DFT results

crystal	space group	theory	volume per atom [Å³ per atom]
LaHf$_{2}$Ir$_{2}$	#139	r²SCAN	22
Cs10Si4Te3	R3m	r²SCAN	48